Simulation summary

DFT (PBEsol) predicts that an ordered RbCl0.2I0.8(010) slab [Immm] (d_slab = 10.8 Å) has a surface energy of 0.08 J m-2. hybrid DFT (HSE06) gives neutral interstitial Si in ordered YIr2Ge0.5Si1.5 [P-4m2] (30-atom host supercell, chemical potentials taken from the elemental phases) (remark: doubtful: it includes the strain energy of another functional's geometry) a formation enthalpy of 1.93 eV. r2SCAN+SOC gives TiRhPtCu intermetallic [P-1] a cell volume per atom of 13.8 Å³/atom. DFT (PBEsol) predicts that the (010) surface of CaPb4S5 (calcium lead sulfide) [Immm] (d_slab = 8.8 Å) has a surface energy of 0.34 J m-2.